At the HSE06 level, Au on Si's site next to interstitial Li in diamond cubic Si (space group Fd-3m) (charge +1, spin 3/2, about C3v symmetry, nucleus: Si with 3 Si at 2.35 to 2.38 Å, 1 Au at 2.47 Å and 1 Li at 2.77 Å, 2.47 Å from the atom with the most spin, mean of 3 alike) (remark: the ground state is unsure) shows a net spin within the atom's Voronoi cell of 0.271 electrons, a local s-channel spin population (PAW-sphere projection) of 0.012 electrons, a PAW-sphere p spin population of the atom of 0.100 electrons and an atomic d spin population ρd (PAW sphere) of 0.006 electrons.